{"formula": "Hf2Se8VZr", "sg": "P2/m, monoclinic", "case": "neutral v_Hf center (site 2 of 2), 24 atoms/cell", "xc": "rVV10", "remark": "doubtful: this method may have relaxed the cell to another structure than the given one", "density of states within about 0.4 eV of the Fermi level [states/eV per atom]": 0.664, "spin polarisation near the Fermi level [%]": 30.80, "net spin moment of the cell [μB]": 1.956, "largest spin moment on one atom [μB]": 1.239}
{"formula": "NiAs-type SnCu", "sg": "P63/mmc", "case": "Pd substituting for Sn, 6.25% Pd", "xc": "r²SCAN-L", "density of states within about 0.4 eV of the Fermi level [states/eV per atom]": 0.354}
{"formula": "NTaV", "sg": "P3m1, trigonal", "case": "neutral v_V center, 27 atoms/cell", "xc": "optB88-vdW", "density of states within about 0.4 eV of the Fermi level [states/eV per atom]": 0.522}
{"formula": "CoIr7Ru4", "sg": "C2, monoclinic", "xc": "TM", "density of states within about 0.4 eV of the Fermi level [states/eV per atom]": 0.983}
{"formula": "CoMn2Si", "sg": "I4/mmm, tetragonal", "case": "neutral V_Co center, 32 atoms/cell", "xc": "r²SCAN", "remark": "doubtful: the cell may not be fully relaxed", "density of states within about 0.4 eV of the Fermi level [states/eV per atom]": 0.597, "net spin moment of the cell [μB]": 50.67}
{"formula": "C3Nb5W", "sg": "P3m1, trigonal", "case": "Zr_W center, substitution level 1/4", "xc": "HSE12s", "density of states within about 0.4 eV of the Fermi level [states/eV per atom]": 0.302}
{"formula": "CrMoN4Ta2", "sg": "P-6m2, hexagonal", "xc": "HSE06", "density of states within about 0.4 eV of the Fermi level [states/eV per atom]": 0.354}
{"formula": "SrTiPd6", "sg": "P4/mmm", "case": "neutral Pd vacancy (next to 8 Pd and 4 Sr), 32-atom cell", "xc": "PBEsol", "density of states within about 0.4 eV of the Fermi level [states/eV per atom]": 0.627}
{"formula": "ScFeIrRh", "sg": "F-43m", "case": "neutral Ir-on-Sc antisite, 32-atom cell", "xc": "r²SCAN", "density of states within about 0.4 eV of the Fermi level [states/eV per atom]": 0.501, "spin polarisation near the Fermi level [%]": -27.20, "net spin moment of the cell [μB]": 36.07, "largest spin moment on one atom [μB]": 3.464}
{"formula": "AgAu4Pt", "sg": "Cmc21, orthorhombic", "xc": "PBEsol", "density of states within about 0.4 eV of the Fermi level [states/eV per atom]": 0.359}
{"formula": "GePTe3", "sg": "P21/m, monoclinic", "xc": "r²SCAN+rVV10", "density of states within about 0.4 eV of the Fermi level [states/eV per atom]": 0.413}
{"formula": "Y4PdS2", "sg": "Cmcm", "xc": "r²SCAN+SOC", "density of states within about 0.4 eV of the Fermi level [states/eV per atom]": 0.583}